Compound; Symmetry; System; Theory; Remark; Result
Sr3Au2Ga4; C2/m; (010) surface, 9.0 Å film; r²SCAN; -; E_vac − E_F 3.3 eV
Ta2MoN3(10-10); P-62m; thickness t = 13.4 Å; HSEsol; doubtful: it includes the strain energy of another functional's geometry; surface energy 3.2 J/m²
Pd2ZnIn2(100); P4/mbm; thickness t = 3.4 Å; r²SCAN; -; E_vac − E_F 4.3 eV
YCo2AlC; Cmcm; (100) surface, 3.8 Å film; r²SCAN; doubtful; density of electronic states g(E) within roughly 0.2 eV on either side of the Fermi level 0.768 states/eV per atom
Ni6In2SnSb; P-6m2; -; r²SCAN; -; density of electronic states g(E) within roughly 0.4 eV on either side of the Fermi level 0.605 states/eV per atom
Hf2NbAg; P4/mmm; (110) surface, 7.1 Å film; r²SCAN; -; surface energy 1.9 J/m²
Ta3MoSi2; Fmm2; neutral Ta vacancy (next to 3 Mo, 4 Si and 8 Ta), 36-atom host supercell, chemical potentials taken from the elemental phases; GGA-PBEsol; -; defect formation enthalpy ΔH_f 3.4 eV
RuRh2CoAl4; C2/m; -; GGA-PBEsol; -; volume per atom 13 Å³ per atom
Hf3AlN; Cmcm; Ta substitutional on Hf (15-fold site), substitution level 1/18; r²SCAN; -; density of electronic states g(E) within roughly 0.4 eV on either side of the Fermi level 0.442 states/eV per atom
SrCaAl4O8; Imm2; neutral native Al interstitial, 42 atoms per supercell; LDA; -; "calculated largest gap near E_F 2.224 eV; calculated occupied-unoccupied gap 0.329 eV"
SrCu4As2; P42/mnm; neutral As interstitial, 28-atom cell, from the pure elements; MS1; doubtful: it includes the strain energy of another functional's geometry; defect formation enthalpy ΔH_f 2.0 eV
TaIr; I41/amd; -; HSE; -; calculated VBM–CBM gap 0.0 eV
Pt5Se7STe2; P-1; closely spaced impurity pair; rVV10; -; "density of electronic states g(E) within roughly 0.4 eV on either side of the Fermi level 0.331 states/eV per atom; E_int of the pair (< 0 for attraction) -0.013 eV"
Sc2InN; P63/mmc; -; PET-MAD-S 1.6 (machine-learned potential); -; bulk modulus 89 GPa
ScInZnN; Cmcm; -; PET-MAD-S 1.6 (machine-learned potential); -; volume per atom 17 Å³ per atom
In3Te4; R-3m; Mg substituting for In (site 2 of 2), 1 in 12; GAM; doubtful; density of electronic states g(E) within roughly 0.4 eV on either side of the Fermi level 0.234 states/eV per atom